Computed values

- monoclinic C12H8AgN5O3 (space group No. 5), at a pressure of 1 GPa: HISS calculated E$_g$^dir 3.694 eV
- BaSn$_2$O$_3$ (space group C2/c), at 0.5 GPa: DFT-r2SCAN calculated E$_g$^dir 1.850 eV
- Al$_2$B$_3$P$_4$As (space group R3m), -1% biaxial strain in the (0001) plane: DFT-HSE06 calculated E$_g$^dir 2.352 eV
- NaLiRaSnS4 (space group I-4): DFT-HSE06 calculated E$_g$^dir 3.782 eV, median energy of optical transitions 7.417 eV
- Ti$_3$Pt$_2$NiSi$_3$ (space group P3m1): DFT-HSE06 calculated E$_g$^dir 1.835 eV
- Ga$_2$O$_3$ (space group Pnma): r²SCANh calculated E$_g$^dir 3.291 eV; vs observed: Ga2O3 (β, C2/m): smallest direct gap = 4.9 eV (ARPES)
- Bi$_2$Te$_3$ (space group P2$_1$/m): DFT-HSE06 calculated E$_g$^dir 1.378 eV, median energy of optical transitions 2.597 eV; vs observed: Bi2Te3 (R-3m): smallest direct gap = 0.18 eV
- HfClI$_3$ (space group P6$_3$mc): evGW0@r²SCAN calculated E$_g$^dir 6.014 eV
- BaSi$_7$P$_{10}$ (space group P1): DFT-HSE06 calculated E$_g$^dir 1.523 eV
- ordered BeZnS$_{0.5}$Te$_{1.5}$ (space group Pmm2): PBEsol+U calculated E$_g$^dir 1.522 eV
- ZrSiS4 (space group I41/amd), at 4 GPa: GW (G₀W₀@PBE) calculated E$_g$^dir 2.850 eV
- RbPbAs (space group P6$_3$mc): DFT-HSE06 calculated E$_g$^dir 0.833 eV, directional harmonic mean hole mass ⟨1/m$_h$*⟩⁻¹ 0.387 m_e